Calculated properties

According to HSE06+D3, a 2D form of S4 Te1 Zr1 (P2/m, no. 10) (2-layer) has a mean NN distance of 2.574 Å, a thickness between the outermost atoms of 8.962 Å and an avg. interlayer spacing of 6.037 Å. According to r2SCAN+D3(BJ), a 2D form of Cr1 S6 V2 (C2/m, no. 12) (2-layer) (remark: doubtful: the cells may differ in a second way, such as a distortion that only some of them made, so their differences needn't come from the stated change) has a mean NN distance of 2.308 Å. At the r²SCAN level, the (110) face of Ba2 Mg1 Sr1 (P4/mmm, no. 123) (9.2 Å slab) shows a mean NN distance of 3.846 Å, a slab thickness d between the centres of the outermost atoms of 6.200 Å and a minimum distance between any two atoms of 3.624 Å. At the HSE06 level, the (101) surface of Lu2MoO6 (I-42m) (3.9 Å film) shows a mean NN distance of 1.906 Å, a slab thickness d between the centres of the outermost atoms of 2.391 Å and a minimum distance between any two atoms of 1.755 Å.